DFT results

r2SCAN molecular dynamics gives the O primary knock-on atom (PKA) in Al₂O₃ (structure: corundum, PKA coordination: 4 Al, cell: 190 atoms, temperature: 0 K, recoil angle to [0001]: ~3°, angle from head-on to a bonded neighbor: 49°, impact parameter: 0.3 Å (O atom 4.3 Å ahead), recoil energy: 35.7 eV, one trajectory) a displacement of the primary knock-on atom from its lattice site at 2.74 fs of 0.56 Å, a displacement of the primary knock-on atom from its lattice site at 3.88 fs of 0.78 Å, a displacement of the primary knock-on atom from its lattice site at 5.69 fs of 1.12 Å, a displacement of the primary knock-on atom from its lattice site at 8.42 fs of 1.56 Å, a displacement of the primary knock-on atom from its lattice site at 12.56 fs of 2.10 Å and a displacement of the primary knock-on atom from its lattice site at 18.56 fs of 2.76 Å. r2SCAN molecular dynamics predicts that the N primary knock-on atom (PKA) in Si₃N₄ (β phase of Si₃N₄, site on a 3-fold axis coordinated by 3 Si, 182 atoms, T = 0 K, one 32.6 eV recoil event directed about 3° from [112̄0] and at 22° to a bond vector from the site, aimed 0.2 Å wide of the N atom 4.8 Å ahead) has a displacement of the primary knock-on atom from its lattice site at 25.7 fs of 2.39 Å, a displacement of the primary knock-on atom from its lattice site at 39.37 fs of 2.69 Å, a displacement of the primary knock-on atom from its lattice site at 58.36 fs of 2.54 Å, a displacement of the primary knock-on atom from its lattice site at 87.66 fs of 2.31 Å, a displacement of the primary knock-on atom from its lattice site at 129.71 fs of 1.83 Å and a displacement of the primary knock-on atom from its lattice site at 195.67 fs of 2.26 Å. r2SCAN molecular dynamics gives a recoiling Ge atom in SiGe (F-43m) (bonded to 4 Si, 144-atom cell at 0 K, kicked along [-0.08 -1 -0.75], 33° from pointing at a bonded neighbour, on a line that passes 0.6 Å from the Ge atom 3.9 Å ahead, one trajectory after a recoil of 17.2 eV) a displacement of the primary knock-on atom from its lattice site at 6.34 fs of 0.42 Å, a displacement of the primary knock-on atom from its lattice site at 8.07 fs of 0.54 Å, a displacement of the primary knock-on atom from its lattice site at 11.67 fs of 0.76 Å, a displacement of the primary knock-on atom from its lattice site at 17.68 fs of 1.08 Å, a displacement of the primary knock-on atom from its lattice site at 26.45 fs of 1.49 Å and a displacement of the primary knock-on atom from its lattice site at 39.77 fs of 2.02 Å. r2SCAN molecular dynamics predicts that the Si primary knock-on atom (PKA) in SiC (P6₃mc, No. 186) (4H stacking, struck atom on one of the non-equivalent sites with 4 C first neighbours, 0 K cell of 192 atoms, knock-on direction [0.83 -1 0.17 -0.06], tilted 51° from the vector to a bonded neighbour, C atom 3.6 Å ahead along the recoil line and 0.6 Å off it, individual trajectory with 51.4 eV initial kinetic energy) has a displacement of the primary knock-on atom from its lattice site at 3.6 fs of 0.67 Å, a displacement of the primary knock-on atom from its lattice site at 4.82 fs of 0.88 Å, a displacement of the primary knock-on atom from its lattice site at 7.34 fs of 1.31 Å, a displacement of the primary knock-on atom from its lattice site at 11.4 fs of 1.93 Å, a displacement of the primary knock-on atom from its lattice site at 16.18 fs of 2.46 Å and a displacement of the primary knock-on atom from its lattice site at 24.53 fs of 2.79 Å. r2SCAN molecular dynamics gives the N primary knock-on atom (PKA) in AlN (P6₃mc, No. 186) (wurtzite phase, primary knock-on atom with 4 Al nearest neighbors, 192-atom simulation cell, T = 0 K, initial velocity along [-0.79 -0.21 1 -0.34], 40° from the vector to a nearest neighbor, aimed 1.2 Å wide of the Al atom 1.5 Å ahead, one 29.7 eV recoil event) a displacement of the primary knock-on atom from its lattice site at 26.51 fs of 2.74 Å, a displacement of the primary knock-on atom from its lattice site at 38.72 fs of 3.07 Å, a displacement of the primary knock-on atom from its lattice site at 58.17 fs of 3.38 Å, a displacement of the primary knock-on atom from its lattice site at 86.35 fs of 2.89 Å, a displacement of the primary knock-on atom from its lattice site at 131.71 fs of 2.18 Å and a displacement of the primary knock-on atom from its lattice site at 196.92 fs of 2.85 Å. r2SCAN molecular dynamics gives a recoiling O atom in SiO2 (α-quartz structure, bonded to 2 Si, 180-atom cell at 0 K, kicked about 3° off [11-20], 22° from pointing at a bonded neighbour, on a line that passes 0.3 Å from the O atom 4.9 Å ahead, one trajectory after a recoil of 39.1 eV) a displacement of the primary knock-on atom from its lattice site at 314.23 fs of 4.22 Å and a displacement of the primary knock-on atom from its lattice site at 468.65 fs of 3.62 Å. r2SCAN molecular dynamics gives the Ge primary knock-on atom (PKA) in Ge (Fd3̄m, No. 227) (E_PKA = 20.6 eV, one run, T = 0 K, 144 atoms, CN = 4 (Ge), initial velocity along [-1 0.19 0], 47° off the PKA→bonded neighbor vector, impact parameter b = 1.5 Å to Ge 4.5 Å ahead) a displacement of the primary knock-on atom from its lattice site at 5.9 fs of 0.43 Å, a displacement of the primary knock-on atom from its lattice site at 9.04 fs of 0.66 Å, a displacement of the primary knock-on atom from its lattice site at 12.3 fs of 0.88 Å, a displacement of the primary knock-on atom from its lattice site at 17.47 fs of 1.21 Å, a displacement of the primary knock-on atom from its lattice site at 26.73 fs of 1.77 Å and a displacement of the primary knock-on atom from its lattice site at 40.26 fs of 2.55 Å. r2SCAN molecular dynamics gives a recoiling Si atom in Si (Fd-3m) (bonded to 4 Si, 144-atom cell at 0 K, kicked about 3° off [221], 19° from pointing at a bonded neighbour, on a line that passes 0.8 Å from the Si atom 2.2 Å ahead, one trajectory after a recoil of 15.7 eV) a displacement of the primary knock-on atom from its lattice site at 37.65 fs of 1.67 Å, a displacement of the primary knock-on atom from its lattice site at 55.36 fs of 2.06 Å and a displacement of the primary knock-on atom from its lattice site at 86.27 fs of 2.35 Å.